Calculated properties

compound, symmetry, system, theory, remark, result
LiRhTiO4, "Imma, No. 74", -, "HSE06 with spin-orbit coupling where it matters, at 300 K", -, hole density-of-states effective mass (HSE06) 1.87 m₀
InS (indium(II) sulfide), "P31m, No. 157", carriers: holes, "HSE06 with spin-orbit coupling where it matters, at 300 K", -, hole density-of-states effective mass (HSE06) 2.96 m₀
MnAlSi, "I4mm, No. 107", -, "HSE06 with spin-orbit coupling where it matters, at 300 K", -, hole density-of-states effective mass (HSE06) 2.92 m₀
MgSi5C5, "P3m1, No. 156", -, "HSE06 with spin-orbit coupling where it matters, at 300 K", -, hole density-of-states effective mass (HSE06) 2.19 m₀
CaIn2Se4, Cccm, -, "HSE06 with spin-orbit coupling where it matters, at 300 K", -, hole density-of-states effective mass (HSE06) 1.10 m₀
CsSmCdTe3, "Cmcm, No. 63", -, "HSE06 with spin-orbit coupling where it matters, at 300 K", without spin-orbit coupling, "hole density-of-states effective mass (HSE06) 0.71 m₀; m*_DOS,e (HSE06) 0.78 m₀"
BeIn2GeN4, I-4, -, "HSE06 with spin-orbit coupling where it matters, at 300 K", -, hole density-of-states effective mass (HSE06) 0.96 m₀
TlErSe2, "R-3m, No. 166", -, HSE06, without spin-orbit coupling, "hole density-of-states effective mass (HSE06) 0.29 m₀; m*_DOS,e (HSE06) 2.41 m₀; Nv*K* for holes (HSE06) 1.2; smallest principal hole effective mass (HSE06) 0.14 m₀; HSE06 hole effective mass along the heaviest direction 0.44 m₀; min[E_VB1(k) − E_VB2(k)] for the top two valence bands near the VBM (HSE06) 1.14 eV"
rocksalt silver monochloride, -, -, "HSE06 with spin-orbit coupling where it matters, at 300 K", -, hole density-of-states effective mass (HSE06) 3.99 m₀
AlSn2NbO6, "R3, No. 146", -, "HSE06 with spin-orbit coupling where it matters, at 300 K", -, hole density-of-states effective mass (HSE06) 0.50 m₀
ordered BeSn0.5Ge0.5P2, "I-4, No. 82", -, "HSE06 with spin-orbit coupling where it matters, at 300 K", -, hole density-of-states effective mass (HSE06) 0.46 m₀
LiGa3Sb2S2, "P-4m2, No. 115", carriers: holes, "HSE06 with spin-orbit coupling where it matters, at 300 K", -, hole density-of-states effective mass (HSE06) 0.33 m₀
Ba3MgCd5As6, "P31m, No. 157", -, "HSE06 with spin-orbit coupling where it matters, at 300 K", -, "hole density-of-states effective mass (HSE06) 0.30 m₀; m*_DOS,e (HSE06) 0.13 m₀"
AgMg2InTe4, I-42m, -, "HSE06 with spin-orbit coupling where it matters, at 300 K", -, "hole density-of-states effective mass (HSE06) 1.04 m₀; m*_DOS,e (HSE06) 0.16 m₀"
pyrochlore dysprosium stannate, -, -, "HSE06 with spin-orbit coupling where it matters, at 300 K", without spin-orbit coupling, hole density-of-states effective mass (HSE06) 4.24 m₀
ordered ZrTe0.25S2.75, "Pm, No. 6", carriers: holes, "HSE06 with spin-orbit coupling where it matters, at 300 K", -, hole density-of-states effective mass (HSE06) 1.48 m₀